Hf₃Pd₃Bi₂Sb in #174
functional: GGA-PBEsol
remark: doubtful: the cell and its end members may not have kept one structure
energy of mixing from HfPdSb and HfPdBi in the P-62m structure: -11.18 meV/atom

Hf₃Pd₃BiSb₂ in #189
functional: PET-OMat-S (machine-learned potential)
remark: doubtful: the cell and its end members may not have kept one structure
energy of mixing from HfPdSb and HfPdBi in the P-62m structure: -13.72 meV/atom